First-principles data

1. ReO3-type tungstia, neutral tungsten vacancy (V_W), cell size N_atoms = 32: vdW-DF total magnetic moment per cell 6 Bohr magnetons, maximum local spin moment 0.799 Bohr magnetons
2. rubidium potassium tin oxide (RbKSn2O3) (R-3m, rhombohedral): SevenNet-0 (machine-learned potential) atomic volume 23.4 A^3/atom
3. SiP, sheet: PBE+D3(BJ) electron affinity 3.93 eV
4. Na4SnO4 (sodium orthostannate) (P-1, triclinic), neutral tin vacancy (V_Sn), 36-atom supercell, referenced to the pure elements: DFT-r2SCAN (remark: doubtful: it includes the strain energy of another functional's geometry) defect formation energy 9.88 eV
5. SiGe (P-6m2), Fe substituting for Si, 1 in 18: PET-OMat-S (machine-learned potential) substitution energy E_sub 2.07 eV
6. beta-potassium bismuth disulfide(10-10), 4.8 Å thick film: DFT-r2SCAN surface energy σ 0.40 J/m^2
7. Ti-Pt-Ni-Al compound TiPtNiAl3 (Amm2, orthorhombic), (010) face, 7.8 Å thick film: DFT-r2SCAN electronic DOS in a window of about ±0.2 eV centered on the Fermi energy 0.565 states/eV per atom
8. FePd (P63/mmc), (10-10) surface, 9.3 Å film: DFT-PBEsol electronic DOS in a window of about ±0.2 eV centered on the Fermi energy 0.804 states/eV per atom, spin polarisation near the Fermi level -62.34 %, maximum local spin moment 3.003 Bohr magnetons